First-principles data

Q: What does ωB97X-D3(BJ) give for the gas-phase oxidative addition Ru(CH2CHCH2)2 + CH4 → RuH(CH2CHCH2)2(CH3)?
A: The q_Hirshfeld(Ru) in the first reactant is 0.36 e, the r(C-H) for the reacting bond of reactant 2 is 1.10 angstrom, the BO_Mayer(C–H) of the reacting bond in reactant 2 is 1.00 and the Hirshfeld charge at the C center of the second reactant is -0.17 e.

Task: estimate the ωB97X-D3(BJ) result for the gas-phase oxidative addition of H2O to RuCl4 to form RuH(OH)Cl4 (remark: a ground state's spin is unsure).
Answer: q_Hirshfeld(Ru) in the first reactant 0.51 e